Computed values

PBEsol run on Mn5Ni (P-62m, hexagonal), Al-for-Ni substitution, dopant: Al, 16.7% finished: density of states N(E) averaged over approximately EF ± 0.4 eV = 1.218 states/eV per atom
TM run on orthorhombic PtSi (Pnma), Zr substituting for Pt, 25% Zr finished: density of states N(E) averaged over approximately EF ± 0.4 eV = 0.476 states/eV per atom
BEEF-vdW run on cubic Laves phase TiCo2, Ca-for-Ti substitution, sublattice concentration 1/8 finished: density of states N(E) averaged over approximately EF ± 0.4 eV = 1.460 states/eV per atom
HISS run on ScPt2Si2 (P4/nmm, tetragonal), Ni-for-Si substitution (4-fold site), sublattice concentration 1/16 (remark: doubtful: the cell isn't fully relaxed) finished: density of states N(E) averaged over approximately EF ± 0.4 eV = 0.318 states/eV per atom
r2SCAN+SOC run on TaNb3V2C3 (P3m1, trigonal), neutral Nb antisite on the Ta site, 36-site supercell finished: density of states N(E) averaged over approximately EF ± 0.4 eV = 0.459 states/eV per atom
HSE06+D3(BJ) run on Ta2Mo2S5Se3 (P3m1, trigonal), Sb-for-Ta substitution (next to 3 S and 3 Se), sublattice concentration 1/6 finished: density of states N(E) averaged over approximately EF ± 0.4 eV = 0.266 states/eV per atom
r2SCAN-L run on A15 Nb3Pt, Y-for-Pt substitution, sublattice concentration 1/8 finished: density of states N(E) averaged over approximately EF ± 0.4 eV = 1.063 states/eV per atom
vdW-DF3-opt2 run on Ta9VGe6 (Amm2, orthorhombic), neutral Ta vacancy (next to 6 Ge, 7 Ta and 1 V), 32-site supercell finished: density of states N(E) averaged over approximately EF ± 0.4 eV = 0.574 states/eV per atom
HISS run on PdNiGe (P4/nmm), Mo substituting for Ni, 1 in 8 finished: density of states N(E) averaged over approximately EF ± 0.4 eV = 0.297 states/eV per atom
r2SCAN+SOC run on La2Pd3AgP4 (P-4m2, tetragonal), neutral Pd antisite on the Ag site, 40-site supercell finished: density of states N(E) averaged over approximately EF ± 0.4 eV = 0.324 states/eV per atom
r2SCAN run on Sr2HfCoO6 (I4/mmm, tetragonal), C-for-O substitution, sublattice concentration 1/18 finished: density of states N(E) averaged over approximately EF ± 0.4 eV = 0.232 states/eV per atom, spin polarization near the Fermi level = -53.99 %, total spin magnetic moment of the cell = 1 Bohr magnetons, maximum local spin moment = 0.402 Bohr magnetons
OFR2 run on V12SnGe3 (Pmmm, orthorhombic) finished: density of states N(E) averaged over approximately EF ± 0.4 eV = 1.215 states/eV per atom